DFT results

Be1 S4 Zn3 [I$\bar{4}$2m, tetragonal], vacancy-mediated Zn self-diffusion, ion charge: 2, path: the easiest | HSE06 on a learned potential's paths | migration barrier 1.08 eV
GaAs (gallium arsenide), vacancy-assisted diffusion of substitutional Zn on Ga sites, q = -4 | r2SCAN meta-GGA (remark: The guest and the vacancy have formal charges of one sign, so they may repel, and be kept together only by the definition) | migration barrier (in all three dimensions) 2.03 eV | top of the highest hop in which the guest moves 1.61 eV
ZnSe (zinc selenide), migration of the Cr interstitial, q = +1, unpaired electrons: 5 | r2SCAN meta-GGA (remark: this method missed its lab check) | migration barrier (in all three dimensions) 0.37 eV
AlAs (aluminum arsenide), migration of the F interstitial, q = -1 | HSE06 hybrid DFT (remark: not checked against measurements) | migration barrier (in all three dimensions) 1.35 eV
zircon-type hafnium silicate, vacancy-assisted diffusion of substitutional S on O sites, q = 0 | CCSD(T) embedded in RPA+ (remark: At the highest saddle the closed shell isn't the lowest electronic state; this method missed its lab check) | migration barrier (in all three dimensions) 4.31 eV
ordered crystalline IGZO [P2/m, monoclinic], migration of the Ti interstitial, q = +4 | HSE06 hybrid DFT (remark: In r2SCAN a form with the displaced host atom further from the guest, or the host further rearranged, lies up to 0.9 eV below the lowest compact form) | migration barrier (along [0 1 0]) 1.54 eV
GeO2 [P3121], Sn migration by the interstitial mechanism, α-quartz, charge +4 | HSE06 hybrid DFT (remark: r2SCAN's barrier changed by -0.35 eV from the smaller supercell to the larger, so it may not be converged in the cell's size) | migration barrier (along [0 0 1]) 0.79 eV
AlN, Br migration by the interstitial mechanism, wurtzite, charge +1 | HSE06 hybrid DFT (remark: In r2SCAN another form that isn't compact lies up to 0.2 eV below the one that the barrier counts from; this method missed its lab check) | migration barrier (in all three dimensions) 1.74 eV